With r²SCAN+U, we obtain for Sr2InMoO6 (strontium indium molybdenum oxide) (I4/mmm, tetragonal) a 5s orbital population per In atom (occupied states) of 0.5, an occupied In 5s band centre relative to the VBM of -7.31 eV, a 5p orbital population per In atom (occupied states) of 0.7, an occupied In 5p band centre relative to the VBM of -5.17 eV, a 4d orbital population per Mo atom (occupied states) of 3.5 and an occupied Mo 4d band centre relative to the VBM of -5.17 eV.